compound & symmetry & system & theory & density of states within about 0.2 eV of the Fermi energy [states/eV per atom] \\
\hline
monoclinic NiPtBa$_{4}$ & C2/m, No. 12 & - & r2SCAN+rVV10 & 0.488 \\
trigonal Cu$_{2}$PdTe$_{6}$ & P-31m, No. 162 & +1.5% biaxial strain in (0001), no Poisson relaxation & r2SCAN-L & 0.554 \\